Computed values

Q: What does hybrid DFT (HSE06) give for the Ga_{i}[0] defect in monoclinic Al2GaP2Sb (Cm) (54-atom simulation cell, with respect to the elemental phases) (remark: doubtful: it includes the strain energy of another functional's geometry)?
A: The formation energy is 3.19 eV.

Task: estimate the DFT (r2SCAN) result for the Sn_{Al} defect in cubic AlCu3Te4 (P-43m) (1/4 substitution).
Answer: lattice constant a 5.851 Å, mean distance from the doped site to its 10 nearest neighbours 2.895 Å and change in volume per atom 1.131 %

Q: What does SCAN+rVV10 give for a (100)-oriented film of FePt8 (parent-cubic {110} orientation, with a thickness of about 8 Å)?
A: The magnetic moment is 0.65 μB per atom.

Task: estimate the DFT (PBEsol) result for orthorhombic Al2AuMg8 (Immm).
Answer: lowest optical phonon at the zone centre (negative if imaginary) 41.56 cm⁻¹

Task: estimate the rMGGAC result for the S_{Cl} defect (site 2 of 2) in rhombohedral ClRb (R3m) (12.5% S substitution).
Answer: net spin moment of the cell 1.002 μB

Task: estimate the hybrid DFT (HSE06) result for a neutral Sc vacancy (next to 1 In, 7 Pd and 6 Sc) in Sc6Pd5In (C2/m) (24-atom cell, from the pure elements) (remark: doubtful: it includes the strain energy of another functional's geometry).
Answer: formation energy 1.74 eV

Q: What does r²SCAN+rVV10 give for the B_{N} defect in rhombohedral InNTi3 (R-3m) (1/7 substitution)?
A: The substitution energy is 2.40 eV.

Q: What does OFR2 give for the He_{i}[0] defect in monoclinic InNa3O8P2 (C2/m) (supercell size: 42 atoms)?
A: The calculated widest gap near the Fermi level is 3.727 eV and the calculated gap between filled and empty levels is 3.727 eV.

Task: estimate the MACE-MPA-0 (machine-learned potential) result for monoclinic Al4Au4SrY3 (Pm).
Answer: bulk modulus 70 GPa

Q: What does DFT (r2SCAN) give for a (100)-oriented tetragonal SbSc4Te3 surface (I4/mmm) (thickness t = 11.6 Å)?
A: The density of states within about 0.2 eV of the Fermi level is 0.664 states/eV per atom.

Q: What does SCAN+rVV10 give for a (010)-oriented film of LaPTe (around 8 Å in thickness, indices relative to the ordered structure's axes)?
A: The ionization energy is 4.44 eV.

Task: estimate the DFT (r2SCAN) result for the Cu_{Fe} defect in tetragonal FeTa3W2 (P4/mmm) (1/4 substitution).
Answer: density of states within about 0.4 eV of the Fermi level 0.717 states/eV per atom, spin polarisation near the Fermi level 13.62 %, net spin moment of the cell 2.067 μB and largest spin moment on one atom 1.754 μB